Calculated properties

CsHgBr2 (I-42m)
functional: r²SCAN+rVV10
shortest Hg–Hg distance: 2.64 Å
minimum mercury–bromine bond distance d_min: 2.72 Å
minimum cesium–bromine bond distance d_min: 3.56 Å

Tm3Na3TeSe8 (R-3m)
functional: r²SCAN+rVV10
minimum tellurium–selenium bond distance d_min: 2.81 Å
minimum thulium–selenium bond distance d_min: 2.81 Å
minimum sodium–selenium bond distance d_min: 2.98 Å

WTi3 (Cmcm)
functional: r2SCAN
minimum titanium–tungsten bond distance d_min: 2.69 Å
shortest Ti–Ti distance: 2.77 Å

Y4LaTe6 (Cmcm)
functional: r²SCAN+rVV10
minimum yttrium–tellurium bond distance d_min: 3.05 Å
minimum lanthanum–tellurium bond distance d_min: 3.21 Å